Computed values

According to PBEsol, the point defect V_As[0] in B2AsSb (space group R3m) (28-atom cell) has an average displacement of first-nearest-neighbor atoms away from the defect site of 0.187 Å and a maximum host-atom displacement of 0.284 Å.
According to r2SCAN, a neutral Mo-on-Al antisite (next to 8 Al, 1 Mo and 3 Ti) in TiMoAl6 (space group C2/m) (24-atom cell) has an average displacement of first-nearest-neighbor atoms away from the defect site of -0.021 Å and a maximum host-atom displacement of 0.092 Å.
At the PBE level, the point defect V_Ga[0] (next to 4 P) in ordered GaAs0.5P0.5 (space group P-4m2) (32-atom cell) shows an average displacement of first-nearest-neighbor atoms away from the defect site of -0.081 Å and a maximum host-atom displacement of 0.099 Å.
At the PBEsol level, the point defect V_Fe[0] in MgFeF4 (space group Cmmm) (24-atom cell) shows an average displacement of first-nearest-neighbor atoms away from the defect site of 0.122 Å and a maximum host-atom displacement of 0.201 Å.